First-principles data

We ran DFT (PBE) on Al$_{4}$PAs$_{2}$Sb(11$\bar{2}$0) surface [P3m1] (t$_{film}$ = 4.1 Å) and found that its electron affinity is 3.72 eV.

We ran r2SCAN meta-GGA on the (010) surface of W2Mo [Cmmm] (9.5 Å film) and found that its work function is 3.97 eV.

We ran DFT (PBEsol) on Re$_{2}$Ni$_{4}$GaAl(100) surface [C2/m] (t$_{film}$ = 7.1 Å) and found that its mean distance to the nearest neighbour is 2.407 Å, its distance between the film's outermost nuclei is 6.573 Å and its shortest distance between two atoms is 2.349 Å.

We ran DFT (PBEsol) on a neutral W vacancy (VW) in ζ-Fe2N-type W$_{2}$C (supercell size: 24 atoms) and found that its density of states within about 0.4 eV of the Fermi level is 0.444 states/eV per atom.

We ran PBE0@PBE on Mg3Zn2O5 [Immm] and found that its theoretical smallest direct gap is 5.012 eV.

We ran DFT (PBEsol) on HfCoSi [F$\bar{4}$3m] and found that its elastic Debye temperature is 309.4 K.

We ran r2SCAN meta-GGA on neutral antisite Pt on the Fe sublattice (PtFe) (site 3 of 6) in Fe$_{9}$CoPt$_{2}$ [P2/m] (24-atom supercell, referenced to the pure elements) and found that its formation energy is -0.15 eV.

We ran DFT (PBEsol) on neutral antisite Mg on the Zn sublattice (MgZn) in Mg$_{2}$CdZnS$_{4}$ [R3m] (32-atom supercell, referenced to the pure elements) and found that its formation energy is -1.30 eV.